DFT results

* a free-standing (111) film of 8 cation layers cut from polar orthorhombic (Pca21) Hf0.5Zr0.5O2, polar axis c, Hf and Zr in alternate planes, with 4 H2O taken up on each face per 45 Å² cell: r2SCAN+rVV10 (remark: not checked against measurements; includes the effect of the field from its faces' net charge) excess normal force per unit width per face along the 7.14 Å cell edge (positive in tension) -1.78 N/m, excess in-plane normal force per unit width per face perpendicular to the 7.14 Å cell edge (positive in tension) -0.79 N/m, magnitude of the excess shear stress per face along the 7.14 Å cell edge 0.33 N/m